When the point defect Pt(Fe) in FeNi3 (space group I4/mmm, no. 139) (1 in 8) is calculated with SevenNet-0 (machine-learned potential), the substitution energy is 0.41 eV.